DFT results

Compound  Theory  Remark  Result
I4/mmm Pt2Si(101) on P42/nmc HfO2(100)  r2SCAN+rVV10  this method failed a lab check: work of separation  separation work 0.970 J/m2
orthorhombic copper diselenide (010) on cubic zinc sulfide (100)  r2SCAN+rVV10  this method failed a lab check: work of separation  separation work 0.407 J/m2
Fm-3m Cu(100) on R-3m CuAlO2(01-12)  r2SCAN+rVV10  this method failed a lab check: work of separation  separation work 1.34 J/m2
cubic strontium manganite (110) on cubic ceria(110)  r2SCAN+rVV10  -  separation work 1.18 J/m2; shortest interatomic distance across the interface 2.31 Å; interfacial dipole 1.05 eV